Calculated properties

Within GGA-PBE, ZrH3 (space group Pm-3n) is found to have a density of 5.46 g/cm³, an energy above competing phases of 78 meV/atom, a cohesive energy of 3.60 eV/atom and a states at Fermi level of 0.23 per eV per atom. Within r2SCAN+rVV10, KInTe2 (space group I4/mcm) is found to have a density of 5.01 g/cm³, an energy above competing phases of -98 meV/atom and a cohesive energy of 3.03 eV/atom. CsLuS2 (space group R-3m) was studied in r²SCAN, where its density equals 5.55 g/cm³ and its cohesive energy equals 4.81 eV/atom. Within r²SCAN, AuMn (space group Pmn2_1) is found to have a density of 12.82 g/cm³, an energy above competing phases of 19 meV/atom, a cohesive energy of 3.65 eV/atom and a states at Fermi level of 0.34 per eV per atom. Dy3IO4 (space group Cmcm) was studied in GGA-PBE, where its density equals 7.77 g/cm³ and its energy above competing phases equals 18 meV/atom. Br6Mn2Na (space group C2/m) was studied in GGA-PBE, where its density equals 3.84 g/cm³, its energy above competing phases equals 7 meV/atom and its cohesive energy equals 2.81 eV/atom. Be9Ni (space group R3m) (spin-unpolarized) was studied in r²SCAN, where its density equals 2.84 g/cm³, its cohesive energy equals 3.93 eV/atom and its states at Fermi level equals 0.15 per eV per atom. V6O13 (space group Cm) was studied in r²SCAN, where its density equals 3.88 g/cm³, its energy above competing phases equals 39 meV/atom, its cohesive energy equals 5.97 eV/atom and its states at Fermi level equals 0.27 per eV per atom. Measurements on V6O13 (C2/m) find a density of 3.92 g/cm³. SrCaVN3 (space group C2/c) (no spin) was studied in r²SCAN, where its density equals 4.10 g/cm³ and its cohesive energy equals 5.21 eV/atom. Within r²SCAN, BiO6RuSr2 (space group P2_1/c) is found to have a density of 6.78 g/cm³, an energy above competing phases of 21 meV/atom and a cohesive energy of 4.96 eV/atom. CrPV (space group Pnma) was studied in GGA-PBE, where its density equals 6.15 g/cm³, its energy above competing phases equals -16 meV/atom, its cohesive energy equals 4.98 eV/atom and its states at Fermi level equals 0.93 per eV per atom. Sr2Cu(PO4)2 (space group C2/m) was studied in r²SCAN, where its density equals 3.85 g/cm³ and its cohesive energy equals 5.53 eV/atom. TiCoGe (space group F-43m) was studied in r²SCAN, where its density equals 6.70 g/cm³, its energy above competing phases equals 121 meV/atom, its cohesive energy equals 4.88 eV/atom and its states at Fermi level equals 0.88 per eV per atom. Within r²SCAN, mercury chromium selenide (space group Fd-3m) is found to have a density of 6.49 g/cm³, an energy above competing phases of -31 meV/atom and a cohesive energy of 3.21 eV/atom. O13S3Si2 (space group R-3c) was studied in r²SCAN, where its density equals 2.05 g/cm³ and its cohesive energy equals 4.82 eV/atom. CdZnCl4 (space group P2/m) was studied in r2SCAN+rVV10, where its density equals 3.60 g/cm³, its energy above competing phases equals 16 meV/atom and its cohesive energy equals 2.79 eV/atom.